{"compound": "La2Ti2O7", "space_group": "Cmc21", "system": "Ga substituting for Ti (site 2 of 2), 1 in 8", "method": "hybrid DFT (HSE06)", "theoretical widest gap in the density of states around EF [eV]": 3.258, "theoretical energy gap between occupied and unoccupied states [eV]": 1.196, "total magnetic moment per cell [μB]": 1, "largest single-site spin moment (m_max) [μB]": 0.556, "experiment": "undoped La2Ti2O7 (P21): optical gap = 4.0 eV"}
{"compound": "ordered Cd0.4Zn0.6S", "space_group": "Cm, no. 8", "system": "neutral S-on-Cd antisite defect (S_Cd) (site 1 of 2), 30-atom cell", "method": "DFT-PBE", "theoretical widest gap in the density of states around EF [eV]": 1.007, "theoretical energy gap between occupied and unoccupied states [eV]": 1.007}
{"compound": "ordered Mg0.875Zn0.125O", "space_group": "P2/m, no. 10", "method": "PBEsol0", "theoretical widest gap in the density of states around EF [eV]": 6.329, "theoretical energy gap between occupied and unoccupied states [eV]": 6.329}
{"compound": "ordered Mg0.6Zn0.4S", "space_group": "I4/mmm, no. 139", "system": "neutral Mg vacancy (V_Mg) (site 2 of 2), 50-atom cell", "method": "DFT-PBEsol", "theoretical widest gap in the density of states around EF [eV]": 1.064, "theoretical energy gap between occupied and unoccupied states [eV]": 0.000}